First-principles data

Task: estimate the r2SCAN result for hexagonal Ti4AuC2As (P-6m2, no. 187) (uniaxially strained by +3% along [11-20]).
Answer: a-axis length 3.135 Å, c-axis lattice parameter 12.68 Å, D_calc 7.354 g/cc, average nearest-neighbor distance 2.272 Å, smallest first-neighbour distance of carbon 2.120 Å and maximum distance from C to its first-shell neighbors 2.179 Å

Task: estimate the CHGNet 0.3.0 (machine-learned potential) result for NbW6Al (P4/mmm) (+1.6% biaxial strain in the (001) plane).
Answer: atomic volume 16.3 Å3/atom

Q: What does N12 give for MnB4 (Immm)?
A: The density of states within about 0.2 eV of the Fermi energy is 0.163 states/eV per atom, the near-EF spin polarization is -21.46 % and the largest local spin magnetic moment μ_spin is 0.542 μ_B.

Q: What does HISS give for CrCu7 (Fm-3m)?
A: The computed energy band gap is 0.00 eV.